First-principles data

crystal	space group	case	theory	remark	result
N2 on the (110) surface of tungsten	-	-	rev-vdW-DF2	this method missed its lab check on binding energies	harmonic free energy of adsorption at 10 Pa (200 °C) -0.55 eV; harmonic free energy of adsorption at 10 Pa (300 °C) -0.30 eV; harmonic free energy of adsorption at 10 Pa (400 °C) -0.06 eV
short-circuited metal-ferroelectric-metal capacitor of P4mm KNbO3(001) with MoO2-terminated SrMoO3(001) as the metal	-	17 cation planes thick, ending in KO, cubic perovskite SrMoO3 strained to fit the film, abrupt single-domain model, planes counted from the interface that the polarization points away from	r2SCAN+rVV10	not checked against measurements	density of states at the Fermi level in cation plane 13 0.0029 per eV per cation; density of states at the Fermi level in cation plane 14 0.25 per eV per cation; density of states at the Fermi level in cation plane 15 0.0041 per eV per cation; density of states at the Fermi level in cation plane 16 0.29 per eV per cation; density of states at the Fermi level in cation plane 17 0.0092 per eV per cation
Ti single atom on free-standing 1H-phase MoS2 monolayer with one Re dopant occupying one Mo site	-	where it lands, in a periodic sheet of 81 atoms	r2SCAN+rVV10	-	highest filled level relative to the vacuum (on the atom's side) -4.74 eV; lowest empty level relative to the vacuum (on the atom's side) -4.16 eV
aluminum nitride	-	Si replacing Al, charge +1, atom: Al with 4 N at 1.87 to 1.95 Å, 3.1 Å from the defect	HSE06 ΔSCF on r2SCAN geometries	such values missed their lab check, which had only other elements	core-level Al 2p binding-energy shift (relative to the perfect crystal) 0.64 eV
8-formula-unit anatase TiO2 supercell with 1 Zr substituted for Ti	-	(001) film at 0% biaxial strain, space group P-42m	r2SCAN+rVV10	not checked against measurements	share of O in the valence band edge 0.97; share of Ti in the conduction band edge 0.97
β-Ga2O3	C2/m	N on O's site next to a vacancy of O, charge +2, spin 1/2, on the O site with 4 Ga at a mean 2.01 Å and the O site with 3 Ga at a mean 1.87 Å, about C1 symmetry, nucleus: Ga with 3 O at 1.83 to 1.87 Å and 1 N at 1.90 Å, 1.9 Å from the atom with the most spin	r2SCAN on HSE06 geometries	the isotropic part lacks core polarization; in a test radical the isotropic part was over 25% off the all-electron value	isotropic ⁶⁹Ga hyperfine coupling a -124 MHz; axial ⁶⁹Ga hyperfine coupling b (A∥ = a + 2b) 3.01 MHz
gas-phase reaction SnH2(NMe2)2 → SnH(NMe2)2 + H	-	-	a collision-limit estimate on ωB97M(2)//PBE0-D3(BJ)	not checked against measurements	log10 of an upper bound on the high-pressure rate constant in s⁻¹ (200 °C) -15.6; log10 of an upper bound on the high-pressure rate constant in s⁻¹ (300 °C) -9.9; log10 of an upper bound on the high-pressure rate constant in s⁻¹ (400 °C) -5.9
gas-phase reaction Al(C2H5)F2 → AlHF2 + C2H4	-	-	PBE0-D3(BJ)	the same calculation in ωB97M-V missed its lab check	reaction enthalpy at 298 K 141.1 kJ/mol; reaction entropy at 298 K and 1 bar 138 J/(mol K)